SiH2OCH(CH2N(CH3)2)(CH3)(ads) on Cu(111) by rev-vdW-DF2 -> minimum adsorbate–surface Si–Cu distance 2.30 Å, minimum adsorbate–surface H–Cu distance 1.85 Å, carbon–carbon bond length in the adsorbate 1.52 Å, C–N bond distance in the adsorbate 1.48 Å, C–O bond distance in the adsorbate 1.42 Å, O–Si bond distance in the adsorbate 1.69 Å